At the r2SCAN+rVV10 level, a (331)-oriented surface of GaSb (remark: may be polar) shows a surface energy of 0.85 J/m^2. According to r²SCAN, a (11-1)-oriented surface of monoclinic K₂GeOS₂ in C2/m has a surface energy of 0.23 J/m^2. According to r²SCAN, a (0001)-oriented surface of rhombohedral Ti₅NbFe₄ in R-3m (no spin) has a surface energy of 2.00 J/m^2. At the r²SCAN level, a (103)-oriented surface of tetragonal TlSr₂YCu₂O₇ in P4/mmm shows a surface energy of 1.05 J/m^2. According to PBEsol, a (001)-oriented surface of tetragonal CaNi₂Ge₂ in I4/mmm (another cut, no spin) has a surface energy of 1.26 J/m^2. According to PBEsol, a (110)-oriented surface of zinc-blende BAs has a surface energy of 1.69 J/m^2. According to r²SCAN, a (11-20)-oriented surface of hexagonal NaGeN in P6₃mc has a surface energy of 0.78 J/m^2. According to r²SCAN, a (100)-oriented surface of cubic BaTcO₃ in Pm-3m has a surface energy of 1.29 J/m^2.